r²SCAN run on RbLiTlF5 [C2/c] finished: electron occupation of the 2p subshell per fluorine atom = 5.7, mean energy of the filled fluorine 2p states measured from the valence band edge = -1.12 eV
r²SCAN run on Y2Ti4Co3N3 [C2/c] finished: electron occupation of the 4d subshell per yttrium atom = 2.1, occupied Y 4d band centre relative to EF = -2.65 eV, electron occupation of the 3d subshell per titanium atom = 2.7, occupied Ti 3d band centre relative to EF = -2.55 eV, electron occupation of the 3d subshell per cobalt atom = 7.8, occupied Co 3d band centre relative to EF = -2.26 eV
r²SCAN run on V12FeSn3 [Pmmm] finished: electron occupation of the 3d subshell per vanadium atom = 4.0, occupied V 3d band centre relative to EF = -1.52 eV, electron occupation of the 3d subshell per iron atom = 6.7, occupied Fe 3d band centre relative to EF = -2.55 eV, electron occupation of the 5s subshell per tin atom = 1.3, occupied Sn 5s band centre relative to EF = -8.66 eV
r²SCAN+U run on Co3Ti3Te2O16 [Cm] finished: electron occupation of the 3d subshell per cobalt atom = 7.1, mean energy of the filled cobalt 3d states measured from the valence band edge = -3.28 eV, electron occupation of the 3d subshell per titanium atom = 1.9, mean energy of the filled titanium 3d states measured from the valence band edge = -3.91 eV, electron occupation of the 5s subshell per tellurium atom = 0.7, mean energy of the filled tellurium 5s states measured from the valence band edge = -10.33 eV
r²SCAN run on Pd2ZnIn [Fm-3m] finished: electron occupation of the 4d subshell per palladium atom = 9.5, occupied Pd 4d band centre relative to EF = -3.30 eV, electron occupation of the 3d subshell per zinc atom = 10, occupied Zn 3d band centre relative to EF = -7.57 eV, electron occupation of the 5s subshell per indium atom = 1.2, occupied In 5s band centre relative to EF = -6.64 eV
r²SCAN run on CsSbClF3 [I-42m] finished: electron occupation of the 5p subshell per cesium atom = 6.0, mean energy of the filled cesium 5p states measured from the valence band edge = -6.45 eV, electron occupation of the 5s subshell per antimony atom = 1.7, mean energy of the filled antimony 5s states measured from the valence band edge = -6.05 eV, electron occupation of the 5p subshell per antimony atom = 1.2, mean energy of the filled antimony 5p states measured from the valence band edge = -4.14 eV
r²SCAN run on LiPrO2 [P21/c] finished: electron occupation of the 5d subshell per praseodymium atom = 1.3, mean energy of the filled praseodymium 5d states measured from the valence band edge = -2.14 eV, electron occupation of the 2p subshell per oxygen atom = 5.0, mean energy of the filled oxygen 2p states measured from the valence band edge = -1.52 eV
r²SCAN+U run on RbZrVF7 [Cmcm] finished: electron occupation of the 2p subshell per fluorine atom = 5.6, mean energy of the filled fluorine 2p states measured from the valence band edge = -6.34 eV
r²SCAN run on NbPd4Pt2 [P1] finished: electron occupation of the 4d subshell per niobium atom = 3.9, occupied Nb 4d band centre relative to EF = -3.53 eV, electron occupation of the 4d subshell per palladium atom = 9.2, occupied Pd 4d band centre relative to EF = -3.07 eV, electron occupation of the 5d subshell per platinum atom = 9.0, occupied Pt 5d band centre relative to EF = -3.34 eV
r²SCAN run on CaYMgZn [P4mm] finished: electron occupation of the 4d subshell per yttrium atom = 2.7, occupied Y 4d band centre relative to EF = -1.33 eV, electron occupation of the 3d subshell per zinc atom = 10, occupied Zn 3d band centre relative to EF = -7.13 eV
r²SCAN run on Sr2PtAu3Sn4 [P-4m2] finished: electron occupation of the 5d subshell per platinum atom = 9.2, occupied Pt 5d band centre relative to EF = -3.11 eV, electron occupation of the 5d subshell per gold atom = 9.7, occupied Au 5d band centre relative to EF = -5.12 eV, electron occupation of the 5s subshell per tin atom = 1.6, occupied Sn 5s band centre relative to EF = -7.51 eV
r²SCAN+rVV10 run on La6Bi2Te3S [C2/m] finished: electron occupation of the 5d subshell per lanthanum atom = 2.1, electron occupation of the 4f subshell per lanthanum atom = 0.2, occupied La 4f band centre relative to EF = -2.03 eV, electron occupation of the 6s subshell per bismuth atom = 1.5, occupied Bi 6s band centre relative to EF = -10.90 eV, electron occupation of the 6p subshell per bismuth atom = 3.6
r²SCAN run on RaTa2O6 [Pbam] finished: electron occupation of the 5d subshell per tantalum atom = 2.3, mean energy of the filled tantalum 5d states measured from the valence band edge = -3.79 eV, electron occupation of the 2p subshell per oxygen atom = 5.0, mean energy of the filled oxygen 2p states measured from the valence band edge = -2.42 eV
r²SCAN run on Ca2Ir2Al [C2/c] finished: electron occupation of the 5d subshell per iridium atom = 8.5, occupied Ir 5d band centre relative to EF = -2.21 eV, electron occupation of the 3p subshell per aluminum atom = 2.3, occupied Al 3p band centre relative to EF = -2.93 eV
r²SCAN+rVV10 run on LiTl3Te2Se6 [C2/m] finished: electron occupation of the 4p subshell per selenium atom = 4.5, mean energy of the filled selenium 4p states measured from the valence band edge = -2.62 eV
r²SCAN run on BaWO3(SeO3) [P21/c] finished: electron occupation of the 2p subshell per oxygen atom = 4.9, mean energy of the filled oxygen 2p states measured from the valence band edge = -2.29 eV
r²SCAN run on K3LiCd2H8 [P-3m1] finished: electron occupation of the 3p subshell per potassium atom = 6.0, mean energy of the filled potassium 3p states measured from the valence band edge = -12.74 eV, electron occupation of the 4d subshell per cadmium atom = 10, mean energy of the filled cadmium 4d states measured from the valence band edge = -6.95 eV, electron occupation of the 1s subshell per hydrogen atom = 1.6, mean energy of the filled hydrogen 1s states measured from the valence band edge = -1.35 eV
r²SCAN run on Li6O(AsO4)Br [F-43m] finished: electron occupation of the 4p subshell per bromine atom = 5.7, mean energy of the filled bromine 4p states measured from the valence band edge = -1.14 eV
r²SCAN run on Ba3In2Al2 [C2/m] finished: electron occupation of the 3p subshell per aluminum atom = 2.7, occupied Al 3p band centre relative to EF = -1.83 eV
r²SCAN run on Cs3Au2Br [P4/mmm] finished: electron occupation of the 5p subshell per cesium atom = 6.0, mean energy of the filled cesium 5p states measured from the valence band edge = -8.39 eV, electron occupation of the 5d subshell per gold atom = 10, mean energy of the filled gold 5d states measured from the valence band edge = -1.90 eV, electron occupation of the 4p subshell per bromine atom = 5.8, mean energy of the filled bromine 4p states measured from the valence band edge = -2.25 eV
r²SCAN+U run on MgCoF4 [I41md] finished: electron occupation of the 3d subshell per cobalt atom = 7.1, mean energy of the filled cobalt 3d states measured from the valence band edge = -2.12 eV, electron occupation of the 2p subshell per fluorine atom = 5.8, mean energy of the filled fluorine 2p states measured from the valence band edge = -4.05 eV
r²SCAN+U run on RbPu2Cl5 [I4/mcm] finished: electron occupation of the 3p subshell per chlorine atom = 5.4, mean energy of the filled chlorine 3p states measured from the valence band edge = -5.77 eV
r²SCAN run on Ba2SrRe2N6 [C2/m] finished: electron occupation of the 5p subshell per barium atom = 6.0, mean energy of the filled barium 5p states measured from the valence band edge = -11.88 eV, electron occupation of the 5d subshell per rhenium atom = 4.6, mean energy of the filled rhenium 5d states measured from the valence band edge = -3.67 eV, electron occupation of the 2p subshell per nitrogen atom = 4.2, mean energy of the filled nitrogen 2p states measured from the valence band edge = -2.07 eV
r²SCAN run on GdNiGeSi [Cmcm] finished: electron occupation of the 5d subshell per gadolinium atom = 2.3, occupied Gd 5d band centre relative to EF = -2.99 eV, electron occupation of the 4f subshell per gadolinium atom = 7.1, occupied Gd 4f band centre relative to EF = -5.28 eV, electron occupation of the 3d subshell per nickel atom = 8.9, occupied Ni 3d band centre relative to EF = -2.62 eV